{"compound": "Cs2PbSnIBr5", "space_group": "Pmmm", "method": "GGA-PBEsol", "remark": "doubtful: the cell and its end members may not have kept one structure", "energy of mixing from Cs2PbSnBr6 and Cs2PbSnI6 in the P4/mmm structure [meV/atom]": 11.95}